First-principles data

compound & case & method & conduction band minimum below the vacuum level [eV] \\
\hline
Sc2Se2Te & atomically thin sheet, +3.6% in-plane biaxial strain & PBE+SOC & 4.49 \\